First-principles data

When the Y–In pair (neutral atoms, isolated) (lowest electronic state found, unrestricted calculation) is calculated with scalar-relativistic MP2 (remark: unlike r2SCAN's), the net number of unpaired spins at a separation of 1.8 Å is 0.00 and the net number of unpaired spins at a separation of 2 Å is 0.00. We ran r²SCAN ΔSCF on r²SCAN+rVV10 geometries on an O atom (in C6H15O3Si; bonded to C and Si; one of 2 alike) of reacted Si(OEt)4 (split into C6H15O3Si (on Si) and C2H5O (on Si)) on bare Si(100), with buckled dimers (p(2×2)) (coverage 0.85 per nm²) (remark: not checked against measurements; other products may be lower) and found that its ΔE_B(O 1s) relative to O bound to C and Si in gaseous Si(OC₂H₅)₄ is 0.28 eV, its initial-state part of the O 1s shift (relative to O bonded to C and Si in gaseous Si(OEt)4) is 2.07 eV and its final-state (screening) part of the O 1s shift (relative to O bonded to C and Si in gaseous Si(OEt)4) is -1.79 eV. We ran r2SCAN on a Zn atom (bonded to 4 O; to 5 O without the defect; 2.39 Å from the defect) at an O vacancy (charge +2; the missing O was bonded to 1 Ga and 3 Zn; nearest metals Zn at 2.1 Å, Zn at 2.4 Å, Ga at 2.5 Å, Ga at 2.9 Å and Zn at 3.2 Å) in amorphous In-Ga-Zn-O (In:Ga:Zn = 1:3:6) (remark: not checked against measurements; a learned potential made the glass; the structure isn't a minimum in HSE06; includes a lasting rearrangement of the glass; without the cell's charged background, about 0.2 eV higher per unit of positive charge; with the core hole its sign may differ) and found that its initial-state contribution to the Zn 1s binding energy shift from the average over Zn atoms in the defect-free film is 0.10 eV and its defect-induced initial-state shift in the Zn 1s binding energy of the same atom is 0.38 eV. When the reaction Ru(EtCp)2* + H* → Ru(EtCp)* + EtCpH* on Ru(0001) (EtCpH: 1-ethylcyclopentadiene) is calculated with optB88-vdW//rev-vdW-DF2 (remark: the same calculation in rev-vdW-DF2 missed its lab check; the path may rise further; only an estimate, as no saddle converged), the activation barrier with respect to the separately adsorbed reactants is 1.51 eV. We ran r²SCAN-D4//PBE0-D3(BJ) on the gas-phase reaction Al(N(CH3)2)(C2H5)2 → Al(C2H5)2 + N(CH3)2 (remark: not checked against measurements) and found that its enthalpy of reaction at 298 K is 364.4 kJ/mol. When C on Si's site in β-Si3N4 (P63/m) (charge +1, spin 1/2, about Cs symmetry, nucleus: Si with 4 N at 1.73 Å, 1.73 Å from the atom with the most spin) is calculated with HSE06 (remark: the isotropic part lacks core polarization), the ²⁹Si isotropic hyperfine coupling constant is 32.0 MHz and the anisotropic HF interaction constant b for ²⁹Si (defined by A∥ = a + 2b) is 0.52 MHz. When an O atom (bonded to 3 In and 1 Ga; 3.05 Å from the defect) at an O vacancy (charge +2; the missing O was bonded to 3 In and 1 Ga; nearest metals Ga at 2.1 Å, In at 2.2 Å, In at 2.6 Å, In at 2.6 Å and Ga at 3.3 Å) in amorphous In-Ga oxide (In:Ga = 2:1) is calculated with LAK on r²SCAN geometries (remark: such values missed their lab check; a learned potential made the glass), the ¹⁷O C_Q is 3.93 MHz. When tetragonal PdTeI (P4_2/mmc, No. 131) (geometry optimized at the r²SCAN level) is calculated with HSE06 + Boltzmann transport with a constant mean free path (remark: the same calculation in r2SCAN missed its lab check; without dispersion, so weakly bound layers or chains may lie too far apart; so anisotropic that a polycrystal's value can lie far from the mean; numerically unsure, as it hardly conducts in one direction), the 295 K Hall concentration (unsigned, from the mean Hall coefficient) is 0.0441 ×10²² cm⁻³.